{"compound": "α-calcium fluoride", "lab value": "band gap = 12.6 eV", "method": "DFT (PBEsol)", "calculated widest gap near the Fermi level [eV]": 7.248, "calculated gap between filled and empty levels [eV]": 7.248}
{"compound": "TiPdSi2", "space_group": "Pmn21", "method": "PW91", "density of states within about 0.2 eV of the Fermi level [states/eV per atom]": 0.441}
{"compound": "TiNb3C2N2", "space_group": "P-6m2", "method": "DFT (PBE)", "remark": "without LO-TO splitting", "highest zone-center phonon [cm⁻¹]": 712}
{"compound": "boron nitride (BN)", "system": "(110)-oriented film, thickness of about 8 Å, with substitution of the outermost B by In", "method": "DFT (PBEsol)", "mean distance to the nearest neighbour [Å]": 1.656, "height between the outermost atoms [Å]": 7.984, "distance from a replaced site to the nearest atom of the rest of the film [Å]": 2.215}
{"compound": "In2TeS(100)", "space_group": "Pmn21", "system": "d_slab = 6.4 Å", "method": "HSEsol", "electron affinity [eV]": 4.93}
{"compound": "Li2BaMgP2O8", "space_group": "P-3", "method": "DFT (PBEsol)", "volume [Å³ per atom]": 11.1}
{"compound": "Ba4SeS3", "space_group": "Pm-3m", "method": "DFT (PBE)", "mean electronic relative permittivity": 4.874, "long-wavelength refractive index (mean over directions)": 2.208, "birefringence (extraordinary less ordinary index)": 0.000}
{"compound": "Li2TiMoO6", "space_group": "R3", "method": "DFT (PBEsol)", "formation energy [eV per atom]": -2.47}
{"compound": "AlBN2", "space_group": "P3m1", "system": "(11-20) surface, 4.3 Å film", "method": "TPSS", "remark": "doubtful: it includes the strain energy of another functional's geometry", "surface energy [J/m²]": 1.48}
{"compound": "In2SeS", "space_group": "P3m1", "system": "Al_{In} center (site 3 of 4), 1 out of 16", "method": "PBE0@PBE", "calculated widest gap near the Fermi level [eV]": 1.951, "calculated gap between filled and empty levels [eV]": 1.951}
{"compound": "BiTaSe4", "system": "nanosheet", "method": "WC", "work function [eV]": 5.54}
{"compound": "HfTaNbC3", "space_group": "I4mm", "method": "PW91", "density of states within about 0.2 eV of the Fermi level [states/eV per atom]": 0.322}